Calculated properties

With DFT-HSE06, we obtain for a substitutional silver dopant (Ag_{Si}) in c-silicon (most stable geometry for each charge state) (remark: the spin is unsure; it may have changed its form) a CTL (0/-1) from the valence band edge at +1% strain, [110] uniaxial loading, most favourable orientation of 0.627 eV.

Calculations on Cd on C's site in C (space group Fd-3m) (in its lowest form at each charge) with DFT-HSE06 (remark: it may have changed its form) yield a CTL (0/-1) from the valence band edge at +1% strain, [110] uniaxial loading, most favourable orientation of 2.524 eV.